Simulation summary

- Na₂TiO₃ (space group C2/c, no. 15), +1% strain along the [001] axis, no transverse cell relaxation: PBEsol nearest-neighbor distance averaged over all atoms 2.074 Å, minimum first-shell distance around Ti 1.973 Å, largest Ti–ligand distance in the first coordination shell 2.013 Å
- H2CoSeO5 (space group C2/c), -3% biaxial strain in the (001) plane, other dimensions held: PBE nearest-neighbor distance averaged over all atoms 1.481 Å, minimum first-shell distance around H 1.005 Å, largest H–ligand distance in the first coordination shell 1.005 Å
- RuCu₄Al₁₀ (space group R3̄m, no. 166), +2.4% equibiaxial strain in (0001), other strain components zero: PBEsol nearest-neighbor distance averaged over all atoms 2.513 Å, minimum first-shell distance around Cu 2.500 Å, largest Cu–ligand distance in the first coordination shell 2.586 Å
- Ru2IrNi2Al5 (space group P4mm), +2.25% biaxial strain in the (001) plane, other dimensions held: PBEsol nearest-neighbor distance averaged over all atoms 2.557 Å, minimum first-shell distance around Al 2.516 Å, largest Al–ligand distance in the first coordination shell 3.035 Å